Relaxed structures from a DFT study of the reaction RuCl2(CO)3* → RuCl2(CO)2* + CO* on Al-terminated RuAl(100) precovered with 13.0 H per nm²

They can include metastable forms and reference structures, such as a clean host or a free molecule. Learned potentials proposed many of the starting structures, and made any amorphous part.

A slab (Al48H14Ru36), relaxed in rev-vdW-DF2 with the first 48 atoms held:
98
Lattice="10.7907 0 0 -4.1503 9.9606 0 0 0 27.5" pbc="T T F"
Al 0 0 6
Al 4.15 0.83 6
Al 8.3 1.66 6
Al 1.66 2.49 6
Al 5.81 3.32 6
Al -0.83 4.15 6
Al 3.32 4.98 6
Al 7.471 5.81 6
Al 0.83 6.64 6
Al 4.98 7.471 6
Al -1.66 8.3 6
Al 2.49 9.131 6
Ru 2.075 0.415 7.496
Ru 6.225 1.245 7.496
Ru -0.415 2.075 7.496
Ru 3.735 2.905 7.496
Ru 7.886 3.735 7.496
Ru 1.245 4.565 7.496
Ru 5.395 5.395 7.496
Ru -1.245 6.225 7.496
Ru 2.905 7.056 7.496
Ru 7.055 7.886 7.496
Ru 0.415 8.716 7.496
Ru 4.565 9.546 7.496
Al 0 0 8.993
Al 4.15 0.83 8.993
Al 8.3 1.66 8.993
Al 1.66 2.49 8.993
Al 5.81 3.32 8.993
Al -0.83 4.15 8.993
Al 3.32 4.98 8.993
Al 7.471 5.81 8.993
Al 0.83 6.64 8.993
Al 4.98 7.471 8.993
Al -1.66 8.3 8.993
Al 2.49 9.131 8.993
Ru 2.075 0.415 10.489
Ru 6.225 1.245 10.489
Ru -0.415 2.075 10.489
Ru 3.735 2.905 10.489
Ru 7.886 3.735 10.489
Ru 1.245 4.565 10.489
Ru 5.395 5.395 10.489
Ru -1.245 6.225 10.489
Ru 2.905 7.056 10.489
Ru 7.055 7.886 10.489
Ru 0.415 8.716 10.489
Ru 4.565 9.546 10.489
Al 4.172 0.807 11.924
Al 1.64 2.493 11.917
Al 5.831 3.324 11.926
Al -0.842 4.154 11.923
Al 3.332 5.01 11.927
Al -1.659 8.299 11.928
Al 6.623 9.949 11.929
Al 8.299 1.655 11.974
Al 7.475 5.801 11.967
Al 0.832 6.654 11.971
Al 4.962 7.477 11.977
Al 2.498 9.122 11.975
Ru 3.746 2.902 13.435
Ru 2.067 0.436 13.49
Ru -0.432 2.071 13.544
Ru 1.24 4.572 13.466
Ru 7.036 7.849 13.541
Ru 6.247 1.224 13.561
Ru 7.892 3.735 13.572
Ru 5.405 5.42 13.563
Ru -1.252 6.25 13.551
Ru 2.898 7.062 13.583
Ru 0.44 8.701 13.562
Ru 4.555 9.544 13.579
Al 4.102 0.869 14.701
Al 1.714 2.54 14.719
Al 5.755 3.309 14.682
Al -0.766 4.175 14.697
Al 3.275 4.913 14.699
Al -1.669 8.364 14.69
Al -4.109 9.952 14.691
Al 8.297 1.656 14.993
Al 7.479 5.797 14.99
Al 0.846 6.564 14.999
Al 4.961 7.474 14.998
Al 2.484 9.12 15.016
H 6.236 1.23 15.241
H -0.439 2.082 15.229
H 7.901 3.729 15.25
H 5.399 5.42 15.243
H -1.283 6.353 15.228
H 7.037 7.833 15.223
H 0.432 8.667 15.239
H 2.905 7.069 15.256
H 4.583 9.553 15.254
H 8.344 1.709 16.598
H 7.526 5.785 16.595
H 0.776 6.595 16.603
H 4.999 7.474 16.599
H 2.434 9.178 16.613
